Li3BaCd2 in P6/mmm, wavelength: 555, thickness: 10 by DFT (PBEsol) → a* (CIE 1976 L*a*b*) 3, b* color value (+ yellow, − blue) -2, chroma 3, flat-surface absorptance averaged over the solar spectrum 26 %, luminous transmittance in daylight (10 nm film) 43 %, width of the spectral range with hyperbolic behavior 0.00 eV